DFT-r2SCAN predicts that Sc2Se3O10 (#14) has a rms displacement at 298 K (O, a) of 0.110 Å, a rms displacement at 298 K (O, b) of 0.122 Å and a rms displacement at 298 K (O, c) of 0.138 Å.